Simulation summary

| formula | case | theory | remark | result |
|---|---|---|---|---|
| the gas-phase abstraction AlH(CH3)2 + Br → AlH(CH2)(CH3) + HBr | - | ωB97X-D3(BJ) | - | entropy of activation at 298 K with respect to the free reactants (doublet channel, 1 bar standard state) -107.4 J/(mol K); ΔE_ZPE (doublet TS minus separated reactants) -13.2 kJ mol⁻¹ |
| reaction CoCl₂(g) + Si₂H₆(g) → Co(SiH₃)Cl(g) + SiH₃Cl(g) | - | ωB97X-D3(BJ) | - | ΔS≠ at 298 K and 1 bar, quartet spin surface, from separated reactants -146.0 J/(mol K); zero-point energy correction to the enthalpy of activation relative to separated reactants, quartet pathway 5.4 kJ mol⁻¹ |
| gas-phase conversion of RuCl₄ to Ru(OOH)Cl₃ via protonolysis by H₂O₂ with release of HCl | - | ωB97X-D3(BJ) | a ground state's spin is unsure; spin-contaminated | activation entropy ΔS‡ at 298 K and 1 bar for the singlet pathway from isolated reactants -167.9 J/(mol K); ZPVE term in the enthalpy barrier for the singlet channel with respect to infinitely separated reactants -5.5 kJ mol⁻¹ |
| gas-phase protolysis TiCpCl3 + HCOOH → Ti(HCOO)Cl3 + CpH | - | ωB97X-D3(BJ) | - | activation entropy ΔS‡ at 298 K and 1 bar for the singlet pathway from isolated reactants -182.1 J/(mol K); ZPVE term in the enthalpy barrier for the singlet channel with respect to infinitely separated reactants -14.4 kJ mol⁻¹ |
| the gas-phase protolysis Ni(CH2CHCH2)Cp + CH3CH2OH → Ni(CH3CH2O)Cp + CH3CHCH2 | - | ωB97X-D3(BJ) | - | entropy of activation at 298 K and 1 bar relative to the separated reactants on the triplet path -151.9 J/(mol K); ZPE correction to ΔH‡ (triplet surface, relative to separated reactants) -12.3 kJ mol⁻¹ |
| gas-phase Rh(C₂H₄)(acac) + H₂S oxidative addition yielding RhH(C₂H₄)(acac)(SH) | acac: acetylacetonate | ωB97X-D3(BJ) | - | activation entropy ΔS‡ at 298 K and 1 bar for the singlet pathway from isolated reactants -159.7 J/(mol K); ZPVE term in the enthalpy barrier for the singlet channel with respect to infinitely separated reactants 6.2 kJ mol⁻¹ |
| gas-phase abstraction Ni(EtCp)2 + F → Ni(cyclo[C(CHCH3)CHCHCHCH])(EtCp) + HF | - | ωB97X-D3(BJ) | - | entropy of activation at 298 K with respect to the free reactants (doublet channel, 1 bar standard state) -155.1 J/(mol K); ΔE_ZPE (doublet TS minus separated reactants) -4.6 kJ mol⁻¹ |
| the gas-phase protolysis TiCpCl3 + HCl → TiCl4 + CpH | - | ωB97X-D3(BJ) | - | activation entropy ΔS‡ at 298 K and 1 bar for the singlet pathway from isolated reactants -155.0 J/(mol K); ZPVE term in the enthalpy barrier for the singlet channel with respect to infinitely separated reactants -8.2 kJ mol⁻¹ |
| gas-phase insertion reaction of SiCl₂ with W(CH₃)₆ giving W(SiCl₂CH₃)(CH₃)₅ | - | ωB97X-D3(BJ) (ωB97X-V for some structures) | - | activation entropy ΔS‡ at 298 K and 1 bar for the singlet pathway from isolated reactants -178.2 J/(mol K); ZPVE term in the enthalpy barrier for the singlet channel with respect to infinitely separated reactants 1.9 kJ mol⁻¹ |